Simulation summary

Within rev-vdW-DF2, an ordered monolayer of the silanetriol C10H7F17O3Si (O-H* + R-Si(OH)3 → O-Si(OH)2R* + H2O, R = 1H,1H,2H,2H-perfluorodecyl) on α-quartz SiO₂(0001) with a surface concentration of geminal silanols of 9.7 × 10¹⁴ cm⁻² (3.25 molecules per square nanometre, with 2 in the computational cell) (remark: this kind of calculation missed its lab check; the silanes aren't cross-linked) is found to have a d_SAM (top uncoated-surface atom to top adsorbate atom, excl. H) of 13.0 Å. Within rev-vdW-DF2, an ordered monolayer of the carboxylic acid C11H5F17O2 (R-COOH → RCOO* + H*, R = 1H,1H,2H,2H-perfluorodecyl, H* on a surface anion) on bare monoclinic HfO2(-111) (2.29 molecules per nm², 1 per cell) (remark: this kind of calculation missed its lab check) is found to have a d_SAM (top uncoated-surface atom to top adsorbate atom, excl. H) of 10.0 Å. Within rev-vdW-DF2, an ordered monolayer of the carboxylic acid C9H18O2 (R-COOH → RCOO* + H*, R = octyl, H* on a surface anion) on clean (101) facet of anatase-phase TiO₂ (5.17 molecules per square nanometre, with 2 in the computational cell) (remark: this kind of calculation missed its lab check) is found to have a d_SAM (top uncoated-surface atom to top adsorbate atom, excl. H) of 12.2 Å. Within rev-vdW-DF2, an ordered monolayer of the sulfonic acid C12H26O3S (R-SO3H → RSO3* + ½ H2, R = dodecyl) on pristine (100) facet of Cu (3.94 molecules per square nanometre, with 1 in the computational cell) (remark: this kind of calculation missed its lab check) is found to have a d_SAM (top uncoated-surface atom to top adsorbate atom, excl. H) of 14.0 Å. An ordered monolayer of the phosphonic acid C6H7O3P (R-PO(OH)2 → RPO3H* + H*, R = phenyl, H* on a surface anion) on bare (1̄11)-oriented monoclinic ZrO₂ surface (2.25 molecules per square nanometre, with 1 in the computational cell) was studied in rev-vdW-DF2 (remark: this kind of calculation missed its lab check; protons moved, so the layer isn't quite the equation's product), where its d_SAM (top uncoated-surface atom to top adsorbate atom, excl. H) equals 6.0 Å. An ordered monolayer of the thiol C6H5F9S (R-SH → RS* + H*, R = 1H,1H,2H,2H-perfluorohexyl, H* on a surface anion) on bare (001)-oriented monoclinic WO₃ surface (3.69 molecules per square nanometre, with 2 in the computational cell) was studied in rev-vdW-DF2 (remark: this kind of calculation missed its lab check; protons moved, so the layer isn't quite the equation's product), where its d_SAM (top uncoated-surface atom to top adsorbate atom, excl. H) equals 8.0 Å. An ordered monolayer of the phosphonic acid C8H19O3P (R-PO(OH)2 → RPO3H* + ½ H2, R = octyl) on pristine (0001) facet of Ru (3.17 molecules per square nanometre, with 1 in the computational cell) was studied in rev-vdW-DF2 (remark: this kind of calculation missed its lab check), where its d_SAM (top uncoated-surface atom to top adsorbate atom, excl. H) equals 9.4 Å. Within rev-vdW-DF2, an ordered monolayer of the carboxylic acid C13H26O2 (R-COOH → RCOO* + H*, R = dodecyl, H* on a surface anion) on bare (0001)-oriented α-Al₂O₃ substrate (5.11 molecules per square nanometre, with 1 in the computational cell) (remark: this kind of calculation missed its lab check) is found to have a d_SAM (top uncoated-surface atom to top adsorbate atom, excl. H) of 16.0 Å.